First-principles data

formula  space group  case  method  remark  result
Sc-doped wurtzite GaN with Sc on 45.8% of cation sites  -  σ = 0, monodomain, single SQS configuration, Ga26Sc22N48  LDA  the same calculation in r2SCAN+rVV10 missed its lab check  piezoelectric coefficient d33 31.7 pm/V; piezoelectric coefficient d31 -11.5 pm/V; piezoelectric coefficient d15 -3.2 pm/V; d33,f of a substrate-clamped film along the c axis 13.84 pm/V
amorphous InGaZnO4 of low density (5.53 g/cm³)  -  O atom (bonded to 3 In and 1 Zn; 3.99 Å from the defect) at interstitial H (charge -1; as a hydroxyl; nearest metals Ga at 2.4 Å, Zn at 2.5 Å, Zn at 2.5 Å, Zn at 2.9 Å and Ga at 3.1 Å)  r²SCAN  not checked against measurements; a learned potential made the glass; it may ionize in a larger cell; metals trap two of the electrons, and in HSE06 such forms are almost never as stable as charge +1; includes a lasting rearrangement of the glass; without the cell's charged background, about 0.2 eV higher per unit of positive charge; with the core hole its sign may differ  initial-state contribution to the O 1s binding energy shift from the average over O atoms in the defect-free film 0.42 eV; ΔEB(O 1s, initial state) with respect to the same site in the defect-free cell 0.34 eV
amorphous SiO2 with 4.1 OH per nm²  -  dichlorobis(cyclopentadienyl)hafnium adsorbed on a full inhibitor layer of (dimethylamino)trimethylsilane (bound by SiMe3(NMe2) + H* → SiC3H9* + C2H7N; 2.8 per nm²), 1.45 nm² cell  transition-state theory on HSE06-D3(BJ)//r2SCAN+rVV10  not checked against measurements; one patch of a glass that a learned potential made; the slab has a lower form; with estimated vibrations  molecular desorption activation energy from the local Arrhenius slope at 250 °C 0.62 eV; log10[k_des,mol (s⁻¹)] at 150 °C 10.3; log10[k_des,mol (s⁻¹)] at 250 °C 11.7; log10[k_des,mol (s⁻¹)] at 350 °C 12.7
gas-phase reaction GaMe2(OEt) → GaMe(OEt) + Me  -  -  a collision-limit estimate on r2SCAN-D4//PBE0-D3(BJ)  not checked against measurements  log₁₀ of the upper-bound high-pressure-limit rate coefficient in s⁻¹ at 200 °C -13.2; log₁₀ of the upper-bound high-pressure-limit rate coefficient in s⁻¹ at 300 °C -7.6; log₁₀ of the upper-bound high-pressure-limit rate coefficient in s⁻¹ at 400 °C -3.7
Al2O3  R-3c  corundum lattice, compressive loading in the [10-10] direction, remaining stresses relaxed to zero  r²SCAN  -  strain perpendicular to both the compression axis and [-12-10] at 12% axial shortening 2.9 %; strain perpendicular to both the compression axis and [-12-10] at 14% axial shortening 3.5 %; strain perpendicular to both the compression axis and [-12-10] at 16% axial shortening 4.1 %; strain perpendicular to both the compression axis and [-12-10] at 18% axial shortening 4.9 %
[As(C2H4NO2)(OH)5]⁻ in aqueous solution  -  octahedral, singlet, ligand bound by 1 amine N; ligand, in any protonation state: glycinate  ωB97M-V/SMD//B3LYP-D4 with no outer waters  -  WBI(As–N_amine) 0.41; minimum As–OH Wiberg bond order 0.61; WBI_max(As–OH) 0.66
gas-phase dissociative electron attachment e⁻ + GaMe3(PMe3) → GaMe2(PMe3)⁻ + CH3  -  -  r2SCAN-D4//ωB97X-D3(BJ)  not checked against measurements  thermodynamic threshold (T = 0 K) 2.59 eV
dissociation of gaseous FeCl(CO)⁻ into FeCl⁻ and CO  -  -  ωB97M-V//ωB97X-D3(BJ)  not checked against measurements; spin-contaminated  ΔE_diss(0 K) 1.21 eV
3C-SiC  -  B_{C}, 3C polytype, charge +1, spin 1, about C3v symmetry, nucleus: Si with 3 C at 1.86 to 1.88 Å and 1 B at 2.02 Å, 2.02 Å from the atom with the most spin, mean of 3 alike  DD-PBE0 on HSE06 geometries  the ground state is unsure; the isotropic part lacks core polarization  isotropic HFCC of ²⁹Si 2.53 MHz; anisotropic ²⁹Si hyperfine constant b (A∥ = a + 2b) -9.19 MHz
N vacancy in the near-interface region of Si3N4 on polar-face Al0.25Ga0.75N  -  3.4 Å into the amorphous Si3N4 from interface 1, the metal face, (0001), of Al0.25Ga0.75N against Si3N4, at a site bonded to 3 Si  r²SCAN  one site in one model; includes a wider rearrangement of the stack; the same calculation in HSE06 missed its lab check  energy of the +1/0 transition level relative to the valence-band edge of Al0.25Ga0.75N 2.27 eV; energy of the 0/-1 transition level relative to the valence-band edge of Al0.25Ga0.75N 2.47 eV
acetylacetone (enol) adsorbed on bare β-Mo2N(001)  -  not dissociated, surface concentration 0.69E14 cm-2  r2SCAN+rVV10  the surface is metastable, as it has a lower form  shortest C-Mo bond length between adsorbate and surface 2.25 angstrom; shortest O-Mo bond length between adsorbate and surface 2.07 angstrom; largest change in C-O bond length on adsorption 0.174 angstrom; largest Δd(C-C) on adsorption 0.102 angstrom; largest change in O-H bond length on adsorption -0.025 angstrom
SiCl4 adsorbed on fluorinated rutile SnO2(110), with 4.7 terminal F and 4.7 bridging F per nm²  -  coverage 0.78 per nm², reacted: split into SiFCl3 (with F from the surface, unbound) and Cl (on Sn), 1 Si-Cl bond opened  RPBE-D3//r2SCAN+rVV10  not checked against measurements; depends on the slab's thickness; other products may be lower  reactive chemisorption energy, gas-phase reference (negative = exothermic) -1.00 eV
initially bare TiN(100), after replacing 2.8 N per nm² by 2 O each  -  0.71 nm² cell  r2SCAN+rVV10  a rebuilt layer, which a real surface needn't reach; from a provisional projection  mean O-Ti ICOHP for added O bonded to 1 Ti -11.19 eV; ⟨ICOBI⟩(O–Ti), added O, CN_Ti = 1 2.11
ZrO2 in the tetragonal P42/nmc phase with 3.12% titanium substitution on the cation sublattice  -  zero pressure, one Zr31TiO64 SQS  PBEsol  the same calculation in r2SCAN+rVV10 missed its lab check  relative energy with respect to the ferroelectric Pca2_1 phase 21.2 meV per formula unit
gas-phase dissociative ionization e⁻ + MgH(NEtMe) → MgH⁺ + NEtMe + 2 e⁻  -  -  ωB97M-V//ωB97X-D3(BJ)  not checked against measurements  thermodynamic threshold (T = 0 K) 9.86 eV
isolated system of one neutral aluminum atom and one neutral gold atom  -  lowest potential curve found, separated-atom asymptote set to zero  scalar-relativistic MP2  not checked against measurements  interaction potential at an internuclear distance of 2 Å -2.829 eV
Al/Zr-terminated L12 Zr3Al(100) with a flat, clean surface  -  minimal surface repeat unit  r2SCAN + Boltzmann transport  this method missed its lab check on pure metals  diffuse scattering fraction 1 - p (0 for specular scattering) 0.195; resistivity increase due to surface scattering times film thickness, per surface, for thick films 5.54 μΩ cm nm; degree of diffuse electron scattering 1 - p without relaxation (0 when purely specular) 0.208; (ρ_film − ρ0)·t/2 for a thick film with two identical, totally diffuse surfaces 28.48 μΩ cm nm
wurtzite-structure Al0.75Sc0.25N containing 2.08 at.% zinc and 2.08 at.% silicon relative to total cations  -  zero pressure, one Al34Sc12SiZnN48 SQS  HSE06  -  longitudinal sound velocity v33^D 9.33 km s⁻¹
Cu  Fm-3m  Ag-N pair (Ag on Cu's site and interstitial N), supercell of 108 sites, pair distance 3.06 Å, 3 shared host neighbours, N with 6 neighbouring Cu  PBEsol on rescaled r2SCAN geometries  not checked against measurements  pair binding energy (positive when binding is favorable) 0.087 eV
aqueous cleavage of the Si-O bond of SiF3-OSi(CH3)3 (a cluster model of a silylated oxide or low-k film) by water  -  associative mechanism, in pure water, 3 extra water molecules treated explicitly  ωB97M-V/SMD//B3LYP-D4  this method missed its lab check  Gibbs free energy change for forming the third intermediate (adduct) from the isolated reactants at 25 °C 27.5 kJ mol⁻¹; ΔG(TS4) vs. separated reactants (Si–O cleavage, 25 °C) 41.6 kJ mol⁻¹; relative Gibbs energy of the post-reaction complex (25 °C, separated reactants as zero) 31.0 kJ mol⁻¹
GaN in the NaCl (B1) structure containing 16.7% zinc and 8.33% tantalum on the metal sites  -  zero pressure, one Ga36Zn8Ta4N48 SQS  HSE06 on r2SCAN+rVV10 geometries  not checked against measurements  valence band offset relative to the wurtzite phase (anion-aligned) -0.21 eV; CBO with respect to the wurtzite phase (anion-aligned, positive if higher than in wurtzite) -0.45 eV
cleavage of the Zn(SiH3)–H bond in gas-phase ZnH(SiH3)  -  -  ωB97M-V//ωB97X-D3(BJ)  not checked against measurements  BDE at 0 K 3.26 eV
one H2O molecule on free-standing pristine monolayer 1H-MoS2  -  -  RPBE-D3(0) on r2SCAN+rVV10 geometries  r2SCAN+rVV10 missed its lab check on the few such cases measured  E(physisorbed system) − E(clean surface) − E(free adsorbate) -0.152 eV
one Mo atom on free-standing pristine monolayer 1T-PtS2  -  -  HSE06+rVV10 on r2SCAN+rVV10 geometries  not checked against measurements  energy barrier for passing through the monolayer from its lowest-energy site 2.32 eV
hexagonal La2O3  -  Ni_{i}  HSE06  a lower state may be missing; less sure for a partly filled d or f shell; r2SCAN misplaces the host's 4f levels; the host's gap may be too narrow; this method missed its lab check  trap level Et − Ev (3+/2+) 0.48 eV; trap depth Ec − Et (3+/2+) 4.79 eV; trap level Et − Ev (2+/+) 2.57 eV; trap depth Ec − Et (2+/+) 2.71 eV; trap level Et − Ev (+/0) 3.18 eV; trap depth Ec − Et (+/0) 2.09 eV
bare ZrN(100)  -  etch step *NH + HCl(g) → Cl (on 1 Zr) + *NH-H (HCl splitting its H-Cl bond; once the site has reacted with 1 HCl), 1.36 nm² cell  transition-state theory on RPBE//r2SCAN+rVV10  not checked against measurements; a barrierless path may exist; its electronic state is in doubt  log10 k (k in s⁻¹) at 25 °C, starting from the adsorbed state 6.9; log10 k (k in s⁻¹) at 250 °C, starting from the adsorbed state 9.6
amorphous ternary oxide containing gallium and zinc in a mole ratio of 1 to 2  -  O atom (bonded to 1 Ga and 2 Zn; 2.94 Å from the defect) at an O vacancy (charge 0; the missing O was bonded to 1 Ga and 2 Zn; nearest metals Zn at 1.4 Å, Ga at 1.5 Å, Zn at 2.2 Å, Ga at 3.2 Å and Ga at 3.5 Å)  r²SCAN  not checked against measurements; a learned potential made the glass; with the core hole its sign may differ  initial-state contribution to the O 1s binding energy shift from the average over O atoms in the defect-free film -0.56 eV; ΔEB(O 1s, initial state) with respect to the same site in the defect-free cell -0.12 eV
Sr2HfO4  P42/ncm  -  HSE06 on r2SCAN+rVV10 geometries  -  computed energy gap 5.43 eV
gas-phase dissociative ionization e⁻ + GaMe(CF3) → Ga(CF3)⁺ + CH3 + 2 e⁻  -  -  r2SCAN-D4//ωB97X-D3(BJ)  not checked against measurements  thermodynamic threshold (T = 0 K) 9.73 eV
polar orthorhombic HfO2  Pca21  C_{O}–Si_{Hf} pair, lowest-energy configuration for each charge state  DD-r2SCAN  the supercell may bias an open shell's anisotropy; not checked against measurements  strain derivative of the defect formation energy, dE_f/dε, for biaxial tension in the (001) plane, q = +1, EF at the VBM -132 meV/%; linear coefficient of E_f(ε) for uniaxial stress in the [100] direction, ε > 0 in tension, charge state +1, εF at the VBM -30 meV/%
substrate-free 1L-GaSe with one adsorbed Ti atom  -  -  HSE06  the same atoms are lower as another defect; such values missed their lab check  trap level Et − Ev (+/0) 1.30 eV; trap depth Ec − Et (+/0) 1.55 eV; charge-state transition energy E(+1/0) on the absolute vacuum scale -5.01 eV; trap level Et − Ev (0/-) 2.28 eV; trap depth Ec − Et (0/-) 0.57 eV; charge-state transition energy E(0/-1) on the absolute vacuum scale -4.03 eV
a Si dangling bond (backed by three Si) near the interface of HfO2/SiO2 on Si(001)  -  0.6 Å into the Si from interface 4, the lower (001) face of Si against SiO2, total charge 0, reaction: Si-H → bare Si + H on a nearby anion  r2SCAN + harmonic transition-state theory  one path at one site in one model; the products have a lower arrangement; only H's modes are counted; no tunnelling; the same calculation in HSE06 missed its lab check  deuterium kinetic isotope effect (kH/kD) for the backward reaction at 125 °C 1.0; deuterium kinetic isotope effect (kH/kD) for the backward reaction at 400 °C 1.1